Calculated properties

formula & system & theory & remark & result \\
\hline
the aqueous oxidation of the Si-Si bond of SiH(OH)2-SiH3 (a cluster model of silicon) by H2O2 with HF & 3 further explicit waters, etchant at 1 mol/L, its parts already together, multistep oxidation & ωB97M-V/C-PCM//B3LYP-D4 & this method missed its lab check; in ωB97M-V/SMD it lies below a neighboring minimum, so is no barrier from that side & Gibbs energy of the first transition state relative to the separated reactants (Si-O forms and H transfer, 25 °C) 51.6 kJ/mol \\
the aqueous oxidation of the Si-H bond of SiH2(OH)-H by H2O2 & 3 further explicit waters, etchant at 1 mol/L, multistep oxidation & DLPNO-CCSD(T)/CBS//B3LYP-D4 plus ωB97M-V/SMD solvation & this method missed its lab check; in ωB97M-V/SMD it lies below a neighboring minimum, so is no barrier from that side & Gibbs energy of the first transition state relative to the separated reactants (Si-O forms and 2 H transfers, 25 °C) 90.5 kJ/mol \\
Si–Si bond cleavage in the SiGe cluster model SiH2(OH)-Si(SiH3)2GeH3 by HF2⁻ in aqueous solution & associative pathway, 3 additional explicit waters, etchant concentration 1 mol/L & ωB97M-V/C-PCM//B3LYP-D4 & this method missed its lab check; no saddle was found, so a constrained structure stands in for it & Gibbs energy of the first transition state relative to the separated reactants (Si-F forms, 25 °C) 65.7 kJ/mol; Gibbs energy of the second transition state relative to the separated reactants (Si-Si breaks, 25 °C) 30.6 kJ/mol \\
the aqueous cleavage of the Si-C bond of SiF3-CH2SiH3 (a cluster model of SiC or SiCO) by NH2O⁻ & 3 further explicit waters, etchant at 1 mol/L, associative path & PBE0-D3(BJ)/SMD//B3LYP-D4 & this method missed its lab check; no saddle was found, so a constrained structure stands in for it & Gibbs energy of the first transition state relative to the separated reactants (Si-O forms and 2 H transfers, 25 °C) 45.6 kJ/mol \\
aqueous cleavage of the Ge-Ge bond of GeH2-Ge on an edge of a ten-atom cage cut from germanium and capped with H, as on a (100) face (a cluster model of germanium) by F⁻ & microsolvated by 3 additional H2O, c(etchant) = 1 mol/L, direct path without an adduct & ωB97M-V/C-PCM//B3LYP-D4 & this method missed its lab check; no saddle was found, so a constrained structure stands in for it & Gibbs energy of the first transition state relative to the separated reactants (Ge-F forms and Ge-Ge breaks, 25 °C) 127.1 kJ/mol; Gibbs energy of the second transition state relative to the separated reactants (Ge-O forms, 25 °C) 136.9 kJ/mol \\
the aqueous cleavage of the Si-H bond of SiF3-H by F⁻ with NH4⁺ & 3 further explicit waters, etchant at 1 mol/L, its parts already together, associative path & DLPNO-CCSD(T)/CBS//B3LYP-D4 plus ωB97M-V/SMD solvation & this method missed its lab check; no saddle was found, so a constrained structure stands in for it; in ωB97M-V/SMD it lies below a neighboring minimum, so is no barrier from that side & Gibbs energy of the first transition state relative to the separated reactants (Si-F forms, 25 °C) 29.0 kJ/mol \\
the aqueous cleavage of the Al-P bond of Al(OH)2(H2O)-PH2 (a cluster model of AlP) by H3PO4 & 3 further explicit waters, etchant at 1 mol/L, a path on which the metal first binds the new group & ωB97M-V/C-PCM//B3LYP-D4 & this method missed its lab check; in ωB97M-V/SMD it lies below a neighboring minimum, so is no barrier from that side; includes the metal's uptake of water; the metal may hold too few waters & Gibbs energy of the first transition state relative to the separated reactants (Al-O forms and H transfer, 25 °C) -7.3 kJ/mol; Gibbs energy of the second transition state relative to the separated reactants (3 H transfers, 25 °C) 3.2 kJ/mol; Gibbs energy of the fourth transition state relative to the separated reactants (Al-P breaks, 25 °C) -104.2 kJ/mol \\
oxidative reaction of CH3C(O)OOH with the Ge–Ge linkage of Ge(OH)F2–GeH3 (a molecular model of germanium) in aqueous medium & stepwise oxidative pathway, 1 M etchant, 3 added explicit waters & PBE0-D3(BJ)/SMD//B3LYP-D4 & this method missed its lab check; no saddle was found, so a constrained structure stands in for it & Gibbs energy of the first transition state relative to the separated reactants (Ge-O forms and Ge-Ge breaks, 25 °C) 38.4 kJ/mol \\
Si–Ge oxidation by HO2⁻(aq) in SiGe modeled as the SiF3-Ge(SiH3)3 cluster & stepwise oxidative pathway, 1 M etchant, 3 added explicit waters & r²SCAN-D4/SMD//B3LYP-D4 & this method missed its lab check; no saddle was found, so a constrained structure stands in for it & Gibbs energy of the first transition state relative to the separated reactants (Si-O forms, 25 °C) 17.8 kJ/mol \\
Si(SiH3)2F-H + OH⁻ + N(CH3)4⁺ (aq), Si-H bond cleavage (Si cluster) & with 3 extra water molecules treated explicitly, 1 mol L⁻¹ preassembled etchant, via an associative pathway & ωB97M-V/SMD//B3LYP-D4 & this method missed its lab check; no saddle was found, so a constrained structure stands in for it & Gibbs energy of the first transition state relative to the separated reactants (Si-O forms and H transfer, 25 °C) 22.4 kJ/mol \\
the aqueous cleavage of the Si-N bond of SiF3-NHSi(CH3)3 (a cluster model of SiCN) by acid hydrolysis with H3O⁺ & 3 further explicit waters, etchant at 1 mol/L, associative path & LC-ωPBE-D3(BJ)/SMD//B3LYP-D4 & this method missed its lab check; in ωB97M-V/SMD it lies below a neighboring minimum, so is no barrier from that side; probably too high, as the hydronium must stay beside the bond & Gibbs energy of the first transition state relative to the separated reactants (Si-O forms, 25 °C) 51.7 kJ/mol; Gibbs energy of the second transition state relative to the separated reactants (H transfer, 25 °C) 45.1 kJ/mol \\
the aqueous cleavage of the Ti-N bond of Ti(OH)3-NH2 (a cluster model of the oxidised surface of a nitride of Ti) by HCl & 3 further explicit waters, etchant at 1 mol/L, its parts already together, a path on which the metal first binds the new group & r²SCAN-D4/SMD//B3LYP-D4 & this method missed its lab check; includes the metal's uptake of water; the metal may hold too few waters & Gibbs energy of the first transition state relative to the separated reactants (Ti-Cl forms, 25 °C) -33.2 kJ/mol; Gibbs energy of the intermediate relative to the separated reactants (with the bond whole and a new group other than water on the metal, 25 °C) -39.4 kJ/mol; Gibbs energy of the second transition state relative to the separated reactants (Ti-N breaks, 25 °C) -7.9 kJ/mol \\
aqueous cleavage of the Si-N bond of Si(SiH3)2(NH2)-NHSiH3 (a cluster model of silicon-rich nitride) by water (helped by H3PO4) & associative pathway, 3 additional explicit waters, etchant concentration 1 mol/L & LC-ωPBE-D3(BJ)/SMD//B3LYP-D4 & this method missed its lab check; no saddle was found, so a constrained structure stands in for it & Gibbs energy of the first transition state relative to the separated reactants (Si-O forms, 25 °C) 13.6 kJ/mol; Gibbs energy of the sixth transition state relative to the separated reactants (Si-N breaks, 25 °C) -11.2 kJ/mol \\
Si-C bond cleavage of the SiF3-CH2F cluster by the HF2⁻ anion in aqueous solution (pristine or plasma-exposed low-k film model) & associative pathway, 3 additional explicit waters, etchant concentration 1 mol/L & PBE0-D3(BJ)/SMD//B3LYP-D4 & this method missed its lab check; no saddle was found, so a constrained structure stands in for it & Gibbs energy of the first transition state relative to the separated reactants (Si-F forms and H transfer, 25 °C) 31.9 kJ/mol \\